1. initially clean β-Si3N4(10-10) with 3.0 N/nm² replaced by Cl (3 Cl per N), 1.32 nm² cell: r2SCAN+rVV10 (remark: a rebuilt layer, which a real surface needn't reach; from a provisional projection; this coverage is unstable against its neighbours, or a lower structure was missed) mean ICOHP of the intact back bonds to N before the modification (lifted surface Si bonded to 1 Cl of the added atoms) -9.23 eV, mean ICOHP of the intact back bonds to N after the modification (lifted surface Si bonded to 1 Cl of the added atoms) -7.50 eV
2. (0001) surface of AlN, three quarters of its topmost aluminum atoms capped by NH2 and the remainder by NH3, after exchanging 3.0 NH2 per square nanometer for bromine, 1.00 nm² cell: r2SCAN+rVV10 (remark: a rebuilt layer, which a real surface needn't reach; from a provisional projection; the polar slab has an unscreened field) mean ICOHP of the intact back bonds to N before the modification (surface Al bonded to 1 Br of the added atoms) -5.72 eV, mean ICOHP of the intact back bonds to N after the modification (surface Al bonded to 1 Br of the added atoms) -5.73 eV
3. initially bare TiN(100), after replacing 8.4 N per nm² by 2 O each, 0.71 nm² cell: r2SCAN+rVV10 (remark: a rebuilt layer, which a real surface needn't reach; from a provisional projection) mean ICOHP of the intact back bonds to N before the modification (lifted surface Ti bonded to 3 O of the added atoms) -3.38 eV, mean ICOHP of the intact back bonds to N after the modification (lifted surface Ti bonded to 3 O of the added atoms) -5.33 eV